an adlayer of (CH3)3CN on Mo(321), 1.11 nm² cell | rev-vdW-DF2 | work function (3.6 per nm²) 3.31 eV | mean Bader charge per adsorbate (3.6 per nm²) -0.94 e | work function (4.5 per nm²) 3.17 eV | mean Bader charge per adsorbate (4.5 per nm²) -0.94 e
nickel monoaluminide (NiAl) (space group Pm-3m), self-supporting film (orientation (110), thickness 1.82 nm), 9 atomic planes, ordered array of 8.6 H adatoms per nm² on the upper surface | PBEsol on rescaled r2SCAN geometries (remark: this method missed its lab check on elements' work functions) | work function (mean of the top and bottom faces) 4.61 eV
initially bare Al(110), after adsorbing 6.7 F per nm², 0.90 nm² cell | r2SCAN+rVV10 (remark: a rebuilt layer, which a real surface needn't reach; this method missed its lab check on level shifts) | work function 5.11 eV | change in work function from the unmodified surface 0.93 eV
CHC on Si-terminated t-MoSi$_2$(112), periodic surface cell of 1.24 square nanometres | rev-vdW-DF2 (remark: the surface itself rearranges; at best metastable in rev-vdW-DF2; a forced packing, past saturation) | work function (12.9 per nm²) 3.54 eV | mean Bader charge per adsorbate (12.9 per nm²) -1.52 e
Ru(0001) slab, initially bare, with Cl surface coverage of 7.9 atoms per square nanometre, in-plane supercell area: 0.76 nm2 | rev-vdW-DF2//r2SCAN+rVV10 (remark: r2SCAN+rVV10 missed its lab check on level shifts) | work function 5.49 eV | change in work function from the unmodified surface 0.26 eV